Calculated properties

Crystal, Space group, Case, Theory, Remark, Lowest principal value of the saddle's elastic dipole less the ground state's orientation average (positive if it expands the crystal) [eV], Middle principal value of the saddle's elastic dipole less the ground state's orientation average (positive if it expands the crystal) [eV], Highest principal value of the saddle's elastic dipole less the ground state's orientation average (positive if it expands the crystal) [eV]
c-indium sesquioxide, -, "migration of the Na interstitial, path: the lowest for long-range travel, charge +1", DFT-PBEsol, a rival form or path lies close; not checked against measurements, -2.0, 7.5, 10.9
sphalerite (zinc(II) sulfide), -, "vacancy-mediated Cl diffusion on the S sublattice, path: the lowest for long-range travel, charge +1", DFT-PBEsol, a rival form or path lies close; not checked against measurements, 9.7, 13.8, 21.8
disilicon dinitride oxide (Si2N2O), #36, "migration of the Ti interstitial, path: the lowest for long-range travel along one line, charge +2", DFT-r2SCAN, a rival form or path lies close; the supercell may bias an open shell's anisotropy; not checked against measurements, 2.1, 3.0, 11.4
monoclinic hafnium dioxide, #14, "migration of the Ag interstitial, path: the lowest for long-range travel within one plane, charge +2", DFT-HSE06, a rival form or path lies close; the supercell may bias an open shell's anisotropy; not checked against measurements, -1.1, 12.8, 18.7